At the LDA level, L12 NbCo3 (remark: doubtful: it includes the strain energy of another functional's geometry) shows a formation energy per atom of -0.25 eV per atom. Measurements on NbCo3 (phase not stated) find a formation enthalpy of -14.1 kcal/mol, or -0.153 eV/atom (298 K).

According to PET-MAD-S 1.6 (machine-learned potential), Cd2ScN in R-3m has a formation energy per atom of 0.28 eV per atom.